Simulation summary

SCAN+rVV10 run on potassium tellurate(VI) (I4̄2m) finished: mean electron effective mass = 0.76 m_e
DFT-r2SCAN run on Ba3SiS5 (I4/mcm) finished: mean electron effective mass = 1.27 m_e